Computed values

According to r2SCAN+rVV10 with HSE06 band edges, the ZnSnP2(110)/RbCaF3(110) heterointerface has a valence offset (film less substrate) of 5.24 eV and a conduction offset (film less substrate) of -1.76 eV. According to r2SCAN+rVV10 with HSE06 band edges, the InP(100)/CaH2(001) heterointerface has a valence offset (film less substrate) of 1.64 eV and a conduction offset (film less substrate) of -1.11 eV. At the r2SCAN+rVV10 with HSE06 band edges level, the ZnGeN2(010)/CaTiO3(010) heterointerface shows a valence offset (film less substrate) of 1.07 eV and a conduction offset (film less substrate) of 0.406 eV. At the r2SCAN+rVV10 with HSE06 band edges level, the CaO(100)/ScTaO4(11-1) heterointerface shows a valence offset (film less substrate) of 0.856 eV and a conduction offset (film less substrate) of 0.375 eV. According to r2SCAN+rVV10 with HSE06 band edges, the PtF4(100)/AgCoO2(0001) heterointerface has a valence offset (film less substrate) of 0.142 eV and a conduction offset (film less substrate) of 0.649 eV. At the r2SCAN+rVV10 with HSE06 band edges level, Pm-3m TlCl(100) on P-43m Cu3VS4(100) shows a valence offset (film less substrate) of -0.408 eV and a conduction offset (film less substrate) of -0.145 eV. At the r2SCAN+rVV10 with HSE06 band edges level, the Ca3PN(110)/Na2HgO2(110) heterointerface shows a valence offset (film less substrate) of 2.78 eV and a conduction offset (film less substrate) of 1.60 eV. At the r2SCAN+rVV10 with HSE06 band edges level, the MgTiO3(01-12)/WSe2(0001) heterointerface, coincidence cell 2 shows a valence offset (film less substrate) of -2.32 eV and a conduction offset (film less substrate) of 1.53 eV. At the r2SCAN+rVV10 with HSE06 band edges level, the Y3TaO7(110)/hexagonal MoTe2(0001) heterointerface shows a valence offset (film less substrate) of -2.06 eV and a conduction offset (film less substrate) of 1.79 eV. At the r2SCAN+rVV10 with HSE06 band edges level, the Si(100)/NaN3(01-12) heterointerface shows a valence offset (film less substrate) of 3.04 eV and a conduction offset (film less substrate) of -1.08 eV. At the r2SCAN+rVV10 with HSE06 band edges level, the MgS(100)/NbRuSb(110) heterointerface shows a valence offset (film less substrate) of -2.07 eV and a conduction offset (film less substrate) of 0.769 eV. According to r2SCAN+rVV10 with HSE06 band edges, the NaI(100)/ZnSe2(100) heterointerface has a valence offset (film less substrate) of -1.12 eV and a conduction offset (film less substrate) of 1.69 eV. At the r2SCAN+rVV10 with HSE06 band edges level, the Nb2Se9(010)/AlNbO4(001) heterointerface shows a valence offset (film less substrate) of 3.99 eV and a conduction offset (film less substrate) of 0.358 eV. At the r2SCAN+rVV10 with HSE06 band edges level, the InGaO3(10-12)/Ba3As14(001) heterointerface shows a valence offset (film less substrate) of -2.52 eV and a conduction offset (film less substrate) of -0.984 eV. According to r2SCAN+rVV10 with HSE06 band edges, Fm-3m Na2S(111) on Pm-3m SrTiO3(100) has a valence offset (film less substrate) of 1.14 eV and a conduction offset (film less substrate) of 1.39 eV. At the r2SCAN+rVV10 with HSE06 band edges level, the MgB4(001)/MoSe2(0001) heterointerface, coincidence cell 2 shows a valence offset (film less substrate) of 0.864 eV and a conduction offset (film less substrate) of 0.137 eV.